First-principles data

Ba3CaFeRuO9 (P3m1) | vdW-DF-cx+U (remark: doubtful: it includes the strain energy of another functional's geometry) | energy of mixing from Ba3CaRu2O9 and Ba3CaFe2O9 in the P-3m1 structure 8.582 meV/atom